zinc-blende GaAs [F-43m], O on As's site next to S on As's site, charge +1, spin 1/2, about Cs symmetry
functional: r2SCAN on HSE06 geometries
remark: this charge is never the stable one
spin population summed over all As atoms: 0.30 electrons
spin population summed over all Ga atoms: 0.56 electrons
spin population summed over all O atoms: 0.08 electrons
spin population summed over all S atoms: 0.06 electrons